Computed values

Within ωB97X-D3(BJ), the gas-phase abstraction HfF4 + GeH3 → HfF3 + GeH3F is found to have a Hf–F bond distance (reacting bond, first reactant) of 1.90 Å, a MBO of the reacting Hf–F bond in reactant 1 of 0.98 and a Hirshfeld charge of Hf in the first reactant of 1.07 e.